Simulation summary

Si(100)-(2×1) where each dimer bears one OH on one atom and one H on the other, the OH all on the same side of the row, recoil ejection of H from the surface, kick along the outward normal to the H atom, which has 1 H-Si bond to the surface and lies 0.64 Å below the highest atom, 1.18 nm² cell at 0 K, one trajectory after a recoil of 3.692 eV by r2SCAN molecular dynamics → site-projected magnetic moment of the H (atomic spheres) at 2.14 fs 0.00 μB, site-projected magnetic moment of the H (atomic spheres) at 4.92 fs 0.00 μB, site-projected magnetic moment of the H (atomic spheres) at 9.04 fs 0.32 μB, site-projected magnetic moment of the H (atomic spheres) at 14.85 fs 0.35 μB